Calculated properties

With r2SCAN meta-GGA, we obtain for TaRuIrCo (space group Pmmm, no. 47) (-0.5% equibiaxial strain in (100)) a cell parameter a of 3.786 Å, a unit-cell edge length b of 3.784 Å, a cell parameter along the c axis of 3.837 Å, a mass per unit volume of 16.11 g/cm³, an average distance from each atom to its closest neighbor of 2.676 Å and a smallest first-neighbour distance of iridium of 2.676 Å.
With DFT (PBEsol), we obtain for Co2GeSi (space group P4/mmm) (on the lattice of Ru2GeSi) an intraband plasma frequency ωp (E ∥ c) of 4.065 eV, a mean ρ0 × λ over crystal directions of 11.34 10⁻¹⁶ Ω m², an in-plane ρλ product of 9.858 10⁻¹⁶ Ω m² and a (ρλ)_c of 16.21 10⁻¹⁶ Ω m².
With r2SCAN meta-GGA, we obtain for HfZr2Ti3N6 (space group Cm, no. 8) (-1.5% equibiaxial strain in (001)) a D(E) averaged from about 0.4 eV below to about 0.4 eV above EF of 0.350 states/eV per atom, a strain energy Es of 9.554 meV atom⁻¹ and an average in-plane stress (tensile positive) of -9.556 GPa.
With DFT (PBE), we obtain for GaAl2As3 (space group P3m1) a mass per unit volume of 4.085 g/cm³, an average distance from each atom to its closest neighbor of 2.482 Å, a cell parameter a of 4.058 Å, a cell parameter along the c axis of 9.934 Å and a mean bond length between the As site and its 4 nearest neighbours of 2.484 Å.
With r2SCAN meta-GGA, we obtain for an atomically thin sheet of Sn2GeCdO4 (lattice parameters set to Sn2GeZnO4 values) (remark: doubtful) a VBM depth below vacuum of 4.5 eV.
With SevenNet-l3i5 (machine-learned potential), we obtain for NiCoPt6 (space group P4mm, no. 99) (remark: not the ground state) a VRH shear modulus G of 78.83 GPa, a VRH Young's modulus of 213.0 GPa, a maximum zone-centre vibrational frequency of the computational cell of 180.5 1/cm, a polycrystalline Poisson's ratio ν (Hill average) of 0.351, a longitudinal wave speed cL in a polycrystal of 4.335 km/s and a S-wave velocity of the polycrystalline material of 2.078 km/s.
With DFT (PBE), we obtain for K2TlIn (space group F-43m, no. 216) a formation energy of -0.1 eV atom⁻¹.
With HSE06@PBE, we obtain for HfZrO4 (space group R-3m, no. 166) a theoretical lowest direct bandgap of 5.629 eV.